Calculated properties

CuAmOTe (No. 129) / r²SCAN / interband contribution to ε2 at 3 eV 5.9 / interband contribution to ε2 at 5 eV 5.9
Zr2Rh3Al (P63/mmc) / r²SCAN / interband contribution to ε2 at 0.5 eV 83 / interband contribution to ε2 at 0.75 eV 51 / interband contribution to ε2 at 1 eV 33 / interband contribution to ε2 at 1.25 eV 41 / interband contribution to ε2 at 1.5 eV 43 / interband contribution to ε2 at 2 eV 30
PtAu3 (No. 139) / r²SCAN / interband contribution to ε2 at 0.5 eV 14 / interband contribution to ε2 at 0.75 eV 17 / interband contribution to ε2 at 1 eV 32 / interband contribution to ε2 at 1.25 eV 23 / interband contribution to ε2 at 1.5 eV 19 / interband contribution to ε2 at 2 eV 16
Mg4InSn (No. 123) / r²SCAN / interband contribution to ε2 at 3 eV 20 / interband contribution to ε2 at 5 eV 3.3
Ca4Ag2In (No. 194) / r²SCAN / interband contribution to ε2 at 3 eV 5.4 / interband contribution to ε2 at 5 eV 3.4
La6P2TeS3 (C2/m) / r2SCAN+rVV10 / interband contribution to ε2 at 0.5 eV 35 / interband contribution to ε2 at 0.75 eV 10 / interband contribution to ε2 at 1 eV 3.9 / interband contribution to ε2 at 1.25 eV 2.0 / interband contribution to ε2 at 1.5 eV 1.3 / interband contribution to ε2 at 2 eV 1.2
Ba2MgCu3As4 (No. 115) / r²SCAN / interband contribution to ε2 at 0.5 eV 8.8 / interband contribution to ε2 at 0.75 eV 7.2 / interband contribution to ε2 at 1 eV 5.9 / interband contribution to ε2 at 1.25 eV 5.1 / interband contribution to ε2 at 1.5 eV 5.3 / interband contribution to ε2 at 2 eV 6.4
Ba2Zn3Al5 (No. 72) / r²SCAN / interband contribution to ε2 at 0.5 eV 39 / interband contribution to ε2 at 0.75 eV 24 / interband contribution to ε2 at 1 eV 17 / interband contribution to ε2 at 1.25 eV 17 / interband contribution to ε2 at 1.5 eV 20 / interband contribution to ε2 at 2 eV 21
Ag6GaSb (No. 123) / r²SCAN / interband contribution to ε2 at 3 eV 9.3 / interband contribution to ε2 at 5 eV 4.5
La3IrAl3Sn2 (P-62m) / r²SCAN / interband contribution to ε2 at 0.5 eV 9.5 / interband contribution to ε2 at 0.75 eV 12 / interband contribution to ε2 at 1 eV 19 / interband contribution to ε2 at 1.25 eV 20 / interband contribution to ε2 at 1.5 eV 27 / interband contribution to ε2 at 2 eV 21
Ta6W5Mo (No. 71) / r²SCAN / interband contribution to ε2 at 0.5 eV 24 / interband contribution to ε2 at 0.75 eV 21 / interband contribution to ε2 at 1 eV 22 / interband contribution to ε2 at 1.25 eV 22 / interband contribution to ε2 at 1.5 eV 23 / interband contribution to ε2 at 2 eV 14
LaNi4P12 (No. 204) / r²SCAN / interband contribution to ε2 at 3 eV 18 / interband contribution to ε2 at 5 eV 12
La2PS (Pmmn) / r2SCAN+rVV10 / interband contribution to ε2 at 3 eV 5.2 / interband contribution to ε2 at 5 eV 6.8
BaCuZn4 (C2/m) / r²SCAN / interband contribution to ε2 at 3 eV 9.4 / interband contribution to ε2 at 5 eV 4.3
LaRu4Ge6 (No. 121) / r²SCAN / interband contribution to ε2 at 3 eV 22 / interband contribution to ε2 at 5 eV 13
YbPdCu4 (No. 216) / r²SCAN / interband contribution to ε2 at 0.5 eV 138 / interband contribution to ε2 at 0.75 eV 48 / interband contribution to ε2 at 1 eV 42 / interband contribution to ε2 at 1.25 eV 51 / interband contribution to ε2 at 1.5 eV 24 / interband contribution to ε2 at 2 eV 14
PdZnInGa (No. 107) / r²SCAN / interband contribution to ε2 at 3 eV 13 / interband contribution to ε2 at 5 eV 5.1
Zr2RhAu6 (No. 12) / r²SCAN / interband contribution to ε2 at 0.5 eV 47 / interband contribution to ε2 at 0.75 eV 36 / interband contribution to ε2 at 1 eV 27 / interband contribution to ε2 at 1.25 eV 26 / interband contribution to ε2 at 1.5 eV 24 / interband contribution to ε2 at 2 eV 23
Ta2NbAu2 (No. 139) / r²SCAN / interband contribution to ε2 at 3 eV 22 / interband contribution to ε2 at 5 eV 13
Ni2PtBi6 (P-31m) / r2SCAN+rVV10 / interband contribution to ε2 at 0.5 eV 101 / interband contribution to ε2 at 0.75 eV 60 / interband contribution to ε2 at 1 eV 51 / interband contribution to ε2 at 1.25 eV 50 / interband contribution to ε2 at 1.5 eV 48 / interband contribution to ε2 at 2 eV 34
Sc4IrAg (No. 216) / r²SCAN / interband contribution to ε2 at 0.5 eV 63 / interband contribution to ε2 at 0.75 eV 34 / interband contribution to ε2 at 1 eV 28 / interband contribution to ε2 at 1.25 eV 27 / interband contribution to ε2 at 1.5 eV 23 / interband contribution to ε2 at 2 eV 27
Pd7SnBi2As2 (No. 139) / r²SCAN / interband contribution to ε2 at 3 eV 9.1 / interband contribution to ε2 at 5 eV 5.1
TiNi2Cu2 (Immm) / r²SCAN / interband contribution to ε2 at 3 eV 20 / interband contribution to ε2 at 5 eV 8.6
Er2Au (Pnma) / r²SCAN / interband contribution to ε2 at 0.5 eV 44 / interband contribution to ε2 at 0.75 eV 28 / interband contribution to ε2 at 1 eV 23 / interband contribution to ε2 at 1.25 eV 25 / interband contribution to ε2 at 1.5 eV 21 / interband contribution to ε2 at 2 eV 19